{"formula": "trigonal Au2LaP2Sr", "sg": "No. 164", "case": "uniaxially strained by -2.4% along [11-20]", "xc": "r2SCAN", "mean atomic volume [Å³/atom]": 22.6}
{"formula": "orthorhombic SSnTe", "sg": "No. 24", "xc": "PBEsol", "mean atomic volume [Å³/atom]": 32.8}